the first transition state in the aqueous oxidation of the Si-Ge bond of SiH(OH)2-GeH3 (a cluster model of SiGe) by ClO⁻, 3 further explicit waters, etchant at 1 mol/L, multistep oxidation; at this point: Si-O forms / B3LYP-D4/C-PCM / Si–Ge distance to the leaving group 2.398 angstrom / imaginary frequency magnitude 49 cm^-1 / silicon–oxygen separation along the forming bond 2.195 angstrom / angle of the bond being formed to the leaving-group bond 84 deg
second transition state in the aqueous oxidation of the Si-Ge bond of SiH2(OH)-GeH3 (a cluster model of SiGe) by peracetic acid with HF, 3 further explicit waters, etchant at 1 mol/L, its parts already together, multistep oxidation; at this point: Si-O forms and H transfer / B3LYP-D4/C-PCM / Si–Ge distance to the leaving group 2.421 angstrom / imaginary frequency magnitude 190 cm^-1 / silicon–oxygen separation along the forming bond 2.222 angstrom / angle of the bond being formed to the leaving-group bond 79 deg
SiGe cluster SiF3-Ge(SiH3)3, first transition state of aqueous Si-Ge bond oxidation by H2O2, 3 further explicit waters, etchant at 1 mol/L, multistep oxidation; at this point: Si-O forms and H transfer / B3LYP-D4/C-PCM / Si–Ge distance to the leaving group 2.390 angstrom / imaginary frequency magnitude 409 cm^-1 / silicon–oxygen separation along the forming bond 1.908 angstrom / angle of the bond being formed to the leaving-group bond 92 deg
second intermediate in the aqueous cleavage of the Si-Ge bond of SiH(GeH3)(OH)-GeH3 (a cluster model of SiGe) by water (helped by NH3), 3 further explicit waters, etchant at 1 mol/L, associative path; at this point: with the bond broken and a new group on the center / B3LYP-D4/C-PCM / Si–Ge distance to the leaving group 4.201 angstrom